Computed values

amorphous InGaZnO4, In atom (bonded to 6 O at 2.07 to 2.42 Å), non-defective cell, melt-quench realization 1 / r²SCAN with semicore states (remark: such values missed their lab check, which had only other elements; a learned potential made the glass) / ¹¹⁵In nuclear quadrupole coupling constant (C_Q) 128 MHz